First-principles data

Co_i migration in tetragonal Ta (P42/mnm) was studied in optB86b-vdW on r²SCAN geometries (remark: the same calculation in r2SCAN missed its lab check), where its highest transition-state energy, with the substitutional dopant as the zero of energy equals 2.65 eV.